1. the gas-phase dissociative electron attachment e⁻ + Hdmae → CH2NMe2⁻ + CH2OH, parent molecule: 2-dimethylaminoethanol: CCSD(T)//ωB97X-D3(BJ) (remark: not checked against measurements) thermochemical onset at 0 K 3.63 eV
2. the reaction Rh(C2H4)2(Cp)* → Rh(C2H4)(Cp)* + C2H4* on Rh(111) precovered with 1.9 (Cp) per nm², 1.57 nm² cell: harmonic transition-state theory on r2SCAN+rVV10//rev-vdW-DF2 (remark: the same calculation in rev-vdW-DF2 missed its lab check on clean surfaces' barriers; any barrier to entering the layer is left out; only an estimate, as no saddle converged; the slab's lower magnetic state isn't used; may be too fast, as any rise to the separated fragments isn't counted) log10 of the reactive sticking probability at 300 °C, assuming no blocking by the layer -1.3
3. SiO<sub>2</sub>/4H-SiC (polar faces, model 4), C atom (bonded to 4 Si at 1.85 to 1.90 Å; 2.6 Å from the defect's centre; 1.4 Å into the 4H-SiC from the interface at the Si face (0001) of 4H-SiC) at a C dangling bond (backed by three Si, a C adatom on the hollow site) (charge 0; spin moment 1 μB; 0.4 Å into the amorphous SiO2 from the interface at the Si face (0001) of 4H-SiC) in a stack: PBEsol ΔSCF on HSE06 geometries (remark: atoms' shifts narrowly missed their lab check; one small model of the interface; the mean of any spin-split line) ΔE<sub>B</sub>(C 1s) relative to the same atom in the defect-free system 0.07 eV
4. C solute at an asymmetric Σ75 (3 -4 0)/(2 -11 10) boundary (θ = 52.2°) in BCC Mo, lowest arrangement found, 5.37 solute atoms per nm²: r²SCAN (remark: not checked against measurements) average segregation energy per solute atom, referenced to the solute's most stable site in bulk Mo (negative = bound) -2.04 eV
5. gas-phase dissociative electron attachment e⁻ + Hf(NMe2)(OMe) → Hf(NMe2) + OCH3⁻: r2SCAN-D4//ωB97X-D3(BJ) (remark: not checked against measurements) thermochemical onset at 0 K 3.47 eV
6. the gas-phase dissociative electron attachment e⁻ + InHF2 → InHF + F⁻: r2SCAN-D4//ωB97X-D3(BJ) (remark: not checked against measurements) thermochemical onset at 0 K 1.41 eV
7. isolated neutral Ne–Si atom pair, b = 0 trajectory on the lowest electronic state found, as a function of relative translational energy: scalar-relativistic CCSD(T) (remark: not checked against measurements) minimum internuclear distance at a collision energy of 1 eV 1.890 angstrom, minimum internuclear distance at a collision energy of 3 eV 1.554 angstrom, minimum internuclear distance at a collision energy of 10 eV 1.239 angstrom, minimum internuclear distance at a collision energy of 30 eV 1.002 angstrom, minimum internuclear distance at a collision energy of 100 eV 0.773 angstrom, minimum internuclear distance at a collision energy of 300 eV 0.558 angstrom
8. zinc-blende GaAs, point defect B<sub>i</sub>, q = +1, no scattering by free electrons or holes: HSE06 (partly with r2SCAN force constants) + T-matrix and Boltzmann transport (remark: the same calculation in r2SCAN missed its lab check on dopants that give free carriers; the defect's scattering is probably a little low; from a small supercell, whose images affect the defect strongly) defect concentration at which κ<sub>latt</sub>(300 K) is 10% below its defect-free value 6.5e+18 cm^-3, defect concentration at which κ<sub>latt</sub>(300 K) is 50% below its defect-free value 1.1e+20 cm^-3
9. gas-phase ion-pair formation e⁻ + ScCl3(NCMe) → ScCl2(NCMe)⁺ + Cl⁻ + e⁻, NCMe: acetonitrile: B2GP-PLYP-D3(BJ)//ωB97X-D3(BJ) (remark: not checked against measurements) thermochemical onset at 0 K 7.57 eV
10. amorphous Al<sub>2</sub>O<sub>3</sub> surface bearing 7.2 OH groups per nm², reaction O-H* + SiMe3Cl → O-SiMe3* + HCl (SiMe3Cl = chlorotrimethylsilane), in-plane cell area 1.11 nm²: r2SCAN+rVV10 (remark: not checked against measurements; one patch of a glass that a learned potential made; other bonds change too; the slab has a lower form) reaction energy from the separated reactants to the adsorbed products -0.73 eV, net reaction energy with reactants and products at infinite separation -0.39 eV, product desorption energy 0.35 eV
11. atomic Ru adsorbed on Ru(0001) precovered with 1.9 C6H6 per nm², slab cell with a surface area of 1.59 nm²: rev-vdW-DF2 minimum Ru(ads)-Ru(surf) bond distance 2.38 angstrom
12. isolated neutral Na–Sc atom pair, lowest electronic state found, relative to the separated-atom limit: scalar-relativistic r2SCAN (remark: not checked against measurements) interatomic potential at 2.6 Å -0.112 eV, interatomic potential at 2.8 Å -0.251 eV
13. the reaction AlF3* → AlF2* + F* on Al/Ir-terminated IrAl(110): harmonic transition-state theory on rev-vdW-DF2 (remark: this method missed its lab check on barriers) log10 of the forward rate constant in s⁻¹ at 200 °C 5.1, log10 of the forward rate constant in s⁻¹ at 300 °C 6.5, log10 of the forward rate constant in s⁻¹ at 400 °C 7.5, log10 of the reverse rate constant in s⁻¹ at 300 °C, per site at unit coverages 11.5, log10 of the probability of reaction per surface impingement from the gas at 300 °C 0.0
14. amorphous HfO<sub>2</sub> surface bearing 6.7 OH groups per nm², reaction O-H* + Hf(MeCp)2Me(OMe) → O-Hf(MeCp)2(OMe)* + CH4 (Hf(MeCp)2Me(OMe) = methoxo(methyl)bis(methylcyclopentadienyl)hafnium), in-plane cell area 1.19 nm²: ωB97M-V//r2SCAN+rVV10 (remark: not checked against measurements; one patch of a glass that a learned potential made) reaction energy from the separated reactants to the adsorbed products -2.81 eV, net reaction energy with reactants and products at infinite separation -2.46 eV, product desorption energy 0.36 eV
15. CoAl [Pm-3m]: RPBE on rescaled PBEsol geometries (remark: not checked against measurements) area-normalised bulk conductance in the ballistic limit ([10-1] direction, 300 K) 0.419 ×10¹⁵ S/m²
16. pseudomorphic Ru on clean Ta-terminated θ-TaN(0001), 2 ML: r2SCAN+rVV10 (remark: the slab's magnetism may be an artefact) work function 4.55 eV, d<sub>min</sub>(first layer–Ta_sub) 2.79 angstrom, mean Bader charge per first-layer atom -0.33 e, unsigned Hirshfeld spin moment per atom in the outermost layer 0.00 μB, d-band center (ε<sub>d</sub>) of the topmost layer relative to E<sub>F</sub> -1.36 eV
17. Si<sub>44</sub>N<sub>62</sub>H<sub>26</sub> model of a-SiN:H with 20% hydrogen content, reaction Si-H + H2S → Si-SH + H2 of one molecule with one Si-H bond, at the bond with the lowest-energy activated complex found: r2SCAN on r2SCAN+rVV10 geometries (remark: barely checked against measurements; the glass is a bond-switching model; probably about 0.2 eV too low, to judge by coupled cluster on molecules) ΔE‡ relative to the molecule's lowest minimum beside the bond 1.90 eV
18. gas-phase dissociative electron attachment e⁻ + Si(iPr)Cl2 → SiCl2⁻ + iPr: B2GP-PLYP-D3(BJ)//ωB97X-D3(BJ) (remark: not checked against measurements) thermochemical onset at 0 K 0.62 eV
19. diamond cubic Si [Fd-3m], Ag on Si's site, charge -2, spin 1/2, about C1 symmetry, nucleus: Si with 4 Si at 2.35 to 2.36 Å, 3.84 Å from the atom with the most spin: HSE06 (remark: the isotropic part lacks core polarization) ²⁹Si principal hyperfine coupling constant (smallest in magnitude) -17.4 MHz, ²⁹Si hyperfine parameter A<sub>2</sub> (principal values ordered by magnitude) -17.9 MHz, largest-magnitude principal component of A(²⁹Si) -26.4 MHz
20. one Sb atom on free-standing pristine monolayer GaSe, where it lands, in a periodic sheet of 64 atoms: HSE06+rVV10 on r2SCAN+rVV10 geometries HOMO level, with the atom-side vacuum level as zero -5.74 eV, bottom empty electronic level, measured from the vacuum level on the side where the atom sits -3.50 eV
21. amorphous C<sub>96</sub>H<sub>54</sub> (a-C:H, [H] = 36 at.%), one H2O molecule, passing through one cell's bottleneck, a ring of 28 C, centre 1.41 Å from the closest atom of the undisturbed matrix, closest approach of H to C 1.91 Å: r2SCAN+rVV10 (remark: not checked against measurements; the glass is a bond-switching model; for the intact gas, which may also react with the glass) E<sub>a</sub> for permeation (highest transition state on the easiest route through the glass vs. the free gas) 0.95 eV, activation energy for diffusion, from the most stable site to the top of the easiest path through the glass 1.41 eV, ΔE<sub>ZPE</sub> for the barrier to permeation 0.09 eV
22. InGaZnO<sub>4</sub> in the amorphous state, O atom (neighbours Ga at 1.90 Å (which has 5 O), Zn at 2.03 Å (5 O), In at 2.08 Å (4 O); 2.6 Å from the defect) at an O vacancy holding one H (charge +1; as H on metal; the missing O was bonded to 2 In, 1 Ga and 1 Zn; nearest metals In at 2.0 Å, Zn at 2.1 Å, Ga at 2.2 Å, In at 2.8 Å and Zn at 3.2 Å): r²SCAN (remark: not checked against measurements; a learned potential made the glass; without the cell's charged background, about 0.2 eV higher per unit of positive charge; with the core hole its sign may differ) initial-state chemical shift of the O 1s binding energy from its mean in the defect-free film -0.01 eV, O 1s BE shift (initial state only, same atom, defective minus pristine) 0.59 eV
23. (101) surface of α-cristobalite SiO<sub>2</sub> with a single-silanol density of 4.9 nm⁻², Al atom (in C9H23Al2O2; bonded to 2 O and 2 C) of the adsorbed product of the step O-SiMe3* + [AlMe2(OiPr)]2 → O-Al2Me3(OiPr)2* + SiMe4 (earlier: SiMe3(NMe2) binds at O-H and loses NMe2 as HNMe2), areal coverage of 0.61 per square nanometer: PBEsol ΔSCF on r2SCAN+rVV10 geometries (remark: not checked against measurements; the product may have lower forms) core-level Al 2p3/2 binding-energy shift (relative to Al bonded to 2 O and 2 C in gaseous [AlMe2(OiPr)]2) 0.19 eV
24. zinc-blende SiC, point defect Y<sub>Si</sub>, defects of charge -1 at 1×10²⁰ cm⁻³, 300 K, single-mode relaxation time approximation, no scattering by free electrons or holes: r2SCAN + T-matrix and Boltzmann transport (remark: this method missed its lab check on dopants that give free carriers; the defect's scattering is probably a little low; may not be converged in the phonon mesh) cut-off frequency below which phonon modes account for 50% of the lattice heat conduction 2.1 THz, mean free path below which phonons carry 50% of the heat 1700 nm